{"compound": "hexagonal Mo6As5P", "space_group": "P-62m, No. 189", "method": "rev-vdW-DF2", "formation enthalpy [eV per atom]": -0.29}
{"compound": "tetragonal Ca4AsSbO", "space_group": "I4mm, No. 107", "method": "HLE16", "average electronic part of the relative permittivity": 7.377, "orientationally averaged refractive index in the long-wavelength limit": 2.716}
{"compound": "orthorhombic PbMg4Se5", "space_group": "Imm2, No. 44", "method": "r²SCAN", "static ε_r": 8.2}
{"compound": "orthorhombic ScW2B4", "space_group": "Immm, No. 71", "method": "r²SCAN", "electrical resistivity at 300 K [μΩ cm]": 16.4}
{"compound": "monoclinic Ba3RhO6", "space_group": "C2/m, No. 12", "method": "HSE12s", "remark": "not the ground state", "average volume per atom [A^3/atom]": 16.3}
{"compound": "orthorhombic PbZn4Se5", "space_group": "Imm2, No. 44", "method": "GLLB-SC", "theoretical direct band gap [eV]": 2.739}
{"compound": "hexagonal BaAgP", "space_group": "P-6m2, No. 187", "system": "uniaxially strained by -4.5% along [0001]", "method": "HSE06", "unit-cell edge length a [angstrom]": 4.498, "cell parameter along the c axis [angstrom]": 4.346, "ρ [g cm⁻³]": 6.023, "nearest-neighbor distance averaged over all atoms [angstrom]": 2.860, "smallest first-neighbour distance of phosphorus [angstrom]": 2.597, "longest P bond length in the first coordination shell [angstrom]": 2.597}
{"compound": "AgScGeO4", "space_group": "I-4", "method": "PBEsol", "formation enthalpy [eV per atom]": -1.92}
{"compound": "Y2ZrScP2", "space_group": "Immm", "system": "-1.6% biaxial strain in the (001) plane", "method": "HSE06", "average DOS within approximately ±0.2 eV of the Fermi level [states/eV per atom]": 0.827, "E(ε) − E(0) [meV/atom]": 5.826, "average in-plane normal stress (+ tensile, − compressive) [GPa]": -2.921}
{"compound": "δ-YH2", "method": "HISS+SOC", "theoretical energy gap [eV]": 0.00}
{"compound": "triclinic GePb2SiC3Sn", "space_group": "P1, No. 1", "method": "r²SCAN", "mean nearest-neighbour (NN) distance of lead for a coordination number of 3 [angstrom]": 2.379}
{"compound": "trigonal K2GeH6", "space_group": "P-3m1, No. 164", "method": "PBEsol", "K_0 [GPa]": 21}
{"compound": "CaY2TiO6", "space_group": "R3", "method": "PBEsol", "formation enthalpy [eV per atom]": -3.38}
{"compound": "orthorhombic BeHg3S2Se2", "space_group": "Fmm2, No. 42", "method": "GW (G₀W₀@HSE06)", "theoretical energy gap [eV]": 1.23}
{"compound": "tetragonal Cd4SSeTe2", "space_group": "P-42m, No. 111", "method": "PET-OMAD-S (machine-learned potential)", "average volume per atom [A^3/atom]": 30.1}
{"compound": "hexagonal Mg2LaHgP3", "space_group": "P63/mmc, No. 194", "method": "PBEsol", "formation enthalpy [eV per atom]": -0.74}
{"compound": "YNiC2", "space_group": "Amm2", "method": "PBEsol+DMFT", "maximum PM-phase persistent d-shell moment [μB]": 0.034, "highest instantaneous on-site magnetic moment of the d electrons [μB]": 1.058, "mass enhancement m*/m": 1.072}
{"compound": "rock-salt MgSe", "space_group": "Fm-3m, No. 225", "method": "r²SCAN+D3(BJ)", "remark": "without LO-TO splitting", "highest Γ-point phonon frequency [1/cm]": 195}
{"compound": "rhombohedral CsBa2TlI6", "space_group": "R3, No. 146", "method": "HISS", "theoretical energy gap [eV]": 5.05}
{"compound": "monoclinic ordered SbSe1.5S0.5", "space_group": "Cm, No. 8", "method": "r²SCAN+rVV10", "remark": "doubtful: it includes the strain energy of another functional's geometry", "mixing enthalpy with respect to C2/m SbSe2 and C2/m SbS2 [meV/atom]": -5.450}
{"compound": "tetragonal BaNiSn3", "space_group": "I4mm, No. 107", "method": "PBEsol", "average DOS within approximately ±0.2 eV of the Fermi level [states/eV per atom]": 0.369}
{"compound": "cubic ZrOsIrAl", "space_group": "F-43m, No. 216", "method": "PET-OMAD-S (machine-learned potential)", "remark": "without LO-TO splitting", "highest Γ-point phonon frequency [1/cm]": 284}
{"compound": "trigonal CrHfAs2", "space_group": "P-3m1, No. 164", "method": "LDA", "formation enthalpy [eV per atom]": -0.55}
{"compound": "orthorhombic KCaBr3", "space_group": "Cmcm, No. 63", "system": "-0.75% biaxial strain parallel to (001)", "method": "PBEsol", "E(ε) − E(0) [meV/atom]": 0.398, "average in-plane normal stress (+ tensile, − compressive) [GPa]": -0.275}
{"compound": "hexagonal HfZrSe2Te2", "space_group": "P-6m2, No. 187", "method": "rVV10", "ρ [g cm⁻³]": 6.597, "nearest-neighbor distance averaged over all atoms [angstrom]": 2.843, "unit-cell edge length a [angstrom]": 3.837, "cell parameter along the c axis [angstrom]": 13.48, "average Zr-site bond length (6 nearest neighbors) [angstrom]": 2.774}
{"compound": "Ge3Sb2S6", "space_group": "R3m", "method": "r²SCAN+rVV10", "remark": "without LO-TO splitting", "highest Γ-point phonon frequency [1/cm]": 319}
{"compound": "monoclinic TaTi3CN", "space_group": "Cm, No. 8", "method": "OFR2", "remark": "doubtful: it includes the strain energy of another functional's geometry", "formation enthalpy [eV per atom]": -1.02}
{"compound": "Ba2SrH3O3Br3", "space_group": "R3", "system": "+2% uniaxial strain along [11-20]", "method": "r²SCAN", "lowest optical phonon frequency at Γ (imaginary shown as negative) [1/cm]": 43.18, "average electronic part of the relative permittivity": 3.024, "orientationally averaged refractive index in the long-wavelength limit": 1.739}
{"compound": "Sn2GeSi7", "space_group": "Imm2", "method": "LDA", "remark": "doubtful: the gap is so narrow that the bands may be crossed or inverted", "theoretical direct band gap [eV]": 0.051}
{"compound": "BiAsSeTe2", "space_group": "R-3m", "method": "r²SCAN+rVV10", "average volume per atom [A^3/atom]": 29.6}
{"compound": "monoclinic CdGeAsSb", "space_group": "Cc, No. 9", "system": "+2% biaxial strain parallel to (100)", "method": "r²SCAN", "average volume per atom [A^3/atom]": 29.1}
{"compound": "tetragonal BaAcGaO4", "space_group": "I4mm, No. 107", "method": "PBEsol", "K_0 [GPa]": 136}